We ran DFT-HSE06 on monoclinic Mg2GaAl2InO8 (Cm) and found that its cell volume per atom is 10 Å³ per atom.
When rhombohedral NaYTl2Cl6 (R-3) is calculated with PET-OMat-S (machine-learned potential), the cell volume per atom is 31 Å³ per atom.
We ran PET-OMAD-S (machine-learned potential) on orthorhombic Ag2CuAl4 (Imm2) and found that its cell volume per atom is 15 Å³ per atom.
We ran DFT-PBEsol on tetragonal Sr4Ag4Te3SBr4 (I4mm) and found that its cell volume per atom is 26 Å³ per atom.
When Ruddlesden–Popper Sr3V2O7 is calculated with PET-OMAD-S (machine-learned potential), the cell volume per atom is 12 Å³ per atom.
When monoclinic NaLi3C4N4 (Pm) is calculated with DFT-PBEsol, the cell volume per atom is 19 Å³ per atom.
When monoclinic NaLiN6 (P2/m) is calculated with DFT-PBEsol, the cell volume per atom is 12 Å³ per atom.
When monoclinic Pd4Te3SeI8 (Cm) is calculated with rev-vdW-DF2, the cell volume per atom is 30 Å³ per atom.
We ran DFT-HSE06 on monoclinic HfTaSb2 (P21) and found that its cell volume per atom is 21 Å³ per atom.
When IrPtCo6Si4 (Pm) is calculated with MACE-MPA-0 (machine-learned potential), the cell volume per atom is 12 Å³ per atom.
We ran DFT-r2SCAN on trigonal W2MoSiC4 (P3m1) and found that its cell volume per atom is 12 Å³ per atom.
We ran DFT-r2SCAN on monoclinic K2PbSSe (P21/m) and found that its cell volume per atom is 37 Å³ per atom.